DFT results

Formula, Symmetry, Method, Result
C5H4ClNO, Fdd2, r2SCAN+rVV10, mean net atomic charge of C from Bader analysis 0.38 e; mean net atomic charge of H from Bader analysis 0.23 e; mean net atomic charge of O from Bader analysis -1.23 e; mean net atomic charge of N from Bader analysis -1.34 e; mean net atomic charge of Cl from Bader analysis -0.23 e
Zr2Ga2Al, "Fdd2, orthorhombic", r²SCAN, mean net atomic charge of Zr from Bader analysis 1.24 e; mean net atomic charge of Ga from Bader analysis -1.45 e; mean net atomic charge of Al from Bader analysis 0.42 e
CuN4O10, "P21/m, monoclinic", r2SCAN+U+rVV10, mean net atomic charge of Cu from Bader analysis 1.32 e; mean net atomic charge of N from Bader analysis 0.91 e; mean net atomic charge of O from Bader analysis -0.50 e
AlAsBr6, C2/m, r2SCAN+rVV10, mean net atomic charge of Al from Bader analysis 2.35 e; mean net atomic charge of As from Bader analysis 1.04 e; mean net atomic charge of Br from Bader analysis -0.57 e
Sr2Mg6Al3, P-62m, r²SCAN, mean net atomic charge of Sr from Bader analysis 1.34 e; mean net atomic charge of Mg from Bader analysis 0.94 e; mean net atomic charge of Al from Bader analysis -2.77 e
Ca4Ag3Au, "Pmm2, orthorhombic", r²SCAN, mean net atomic charge of Ca from Bader analysis 1.36 e; mean net atomic charge of Ag from Bader analysis -1.29 e; mean net atomic charge of Au from Bader analysis -1.60 e
Fr2KAm2Si4O14, "Cmmm, orthorhombic", r²SCAN, mean net atomic charge of Fr from Bader analysis 0.91 e; mean net atomic charge of K from Bader analysis 0.85 e; mean net atomic charge of Am from Bader analysis 2.52 e; mean net atomic charge of Si from Bader analysis 3.33 e; mean net atomic charge of O from Bader analysis -1.50 e
VMn2Ir, "Fm-3m, cubic", r²SCAN, mean net atomic charge of V from Bader analysis 0.82 e; mean net atomic charge of Mn from Bader analysis 0.45 e; mean net atomic charge of Ir from Bader analysis -1.73 e
CaLaAuSi3, "Fmmm, orthorhombic", r²SCAN, mean net atomic charge of Ca from Bader analysis 1.41 e; mean net atomic charge of La from Bader analysis 1.54 e; mean net atomic charge of Au from Bader analysis -1.52 e; mean net atomic charge of Si from Bader analysis -0.48 e
K2MnS3, "Cmcm, orthorhombic", r2SCAN+rVV10, mean net atomic charge of K from Bader analysis 0.82 e; mean net atomic charge of Mn from Bader analysis 1.27 e; mean net atomic charge of S from Bader analysis -0.97 e
ordered Hf0.25Zr0.75Cu, "Cm, monoclinic", r²SCAN, mean net atomic charge of Hf from Bader analysis 1.23 e; mean net atomic charge of Zr from Bader analysis 1.26 e; mean net atomic charge of Cu from Bader analysis -1.26 e
YNiRhSi2, "I-4m2, tetragonal", r²SCAN, mean net atomic charge of Y from Bader analysis 1.74 e; mean net atomic charge of Ni from Bader analysis -0.38 e; mean net atomic charge of Rh from Bader analysis -1.28 e; mean net atomic charge of Si from Bader analysis -0.04 e
TlCdAsTe3, "P21/m, monoclinic", r2SCAN+rVV10, mean net atomic charge of Tl from Bader analysis 0.47 e; mean net atomic charge of Cd from Bader analysis 0.53 e; mean net atomic charge of As from Bader analysis 0.22 e; mean net atomic charge of Te from Bader analysis -0.41 e
In2Se, P63/mmc, r2SCAN+rVV10, mean net atomic charge of In from Bader analysis 0.47 e; mean net atomic charge of Se from Bader analysis -0.93 e
Cd2SiTe4, "I-42m, tetragonal", r2SCAN+rVV10, mean net atomic charge of Cd from Bader analysis 0.58 e; mean net atomic charge of Si from Bader analysis 0.94 e; mean net atomic charge of Te from Bader analysis -0.52 e
Ir4PdIn5, P4/mmm, r²SCAN, mean net atomic charge of Ir from Bader analysis -0.92 e; mean net atomic charge of Pd from Bader analysis -0.56 e; mean net atomic charge of In from Bader analysis 0.85 e